[r2SCANh] rhombohedral lanthanum gallium oxide: formation energy per atom = -3.00 eV per atom
[r²SCAN] HfMoV in Imma, no. 74, (010) slab: surface energy γ = 2.69 J/m^2
[r²SCAN] La4Mg3Rh2 in P2/m, no. 10: incompressibility = 41 GPa
[r²SCAN] Cr2O6Te in P42/mnm, no. 136 (remark: without scattering by spins): lattice thermal conductivity κa at room temperature from r2SCAN BTE calculations = 36.83 W/m-K, phonon thermal conductivity along b at room temperature from r²SCAN Boltzmann transport calculations = 36.83 W/m-K, lattice thermal conductivity along the c axis at room temperature (BTE, r2SCAN) = 48.86 W/m-K, Tr(κL)/3 of the isotopically pure material at room temperature (BTE, r2SCAN functional) = 42.41 W/m-K, lattice thermal conductivity along the most conductive direction at room temperature (BTE, r2SCAN) = 48.86 W/m-K
[an independent-particle absorption spectrum (r2SCAN, shifted to HSE06's gap)] Ac3O6Tl in Cmc21, no. 36: calculated blueshift of the optical absorption onset from the electronic band gap = 0.20 eV, optical anisotropy Δn (589 nm) = 0.137, refractive index n (λ = 589 nm) = 2.12
[a photodiode's simulation (drift-diffusion, with HSE06's gap and carriers and r2SCAN+rVV10's spectrum)] wurtzite boron monophosphide in P63mc, no. 186 (remark: for evenly absorbed light, since the calculation absorbs none): bandwidth (BW) as a photodiode = 165.72 GHz, saturation photocurrent density = 73785.9 A/cm²
[r²SCAN] AuF5Mg in P-1, no. 2: modulus of rigidity = 22 GPa, elastic modulus (E) = 56 GPa
[GGA-PBEsol] N4Sc3Ti in Cmmm, no. 65: density ρ = 4.69 g/cm³, signed distance to the hull of all other phases (positive above) = 2 meV atom⁻¹, density of states at the Fermi level = 0.17 per eV per atom
[r2SCAN+rVV10] GeLa7P5 in Cmcm, no. 63: density ρ = 5.29 g/cm³, signed distance to the hull of all other phases (positive above) = -5 meV atom⁻¹, energy of cohesion = 5.54 eV per atom, density of states at the Fermi level = 0.24 per eV per atom
[HSE] RbLaO2 in R-3m: calculated E_gap = 4.86 eV
[HSE06 with independent particles] stannite CdCu2SiTe4 in I-42m, no. 121: ion-clamped IPA dielectric constant computed on HSE06 bands = 8.64, α at 248 nm based on the HSE06 electronic structure = 99.13 per μm
[r²SCAN] A15 trimolybdenum silicide in Pm-3n, no. 223: density ρ = 9.00 g/cm³, signed distance to the hull of all other phases (positive above) = -63 meV atom⁻¹, energy of cohesion = 5.72 eV per atom, density of states at the Fermi level = 0.44 per eV per atom [measured: density = 8.9 g/cm³ (A15)]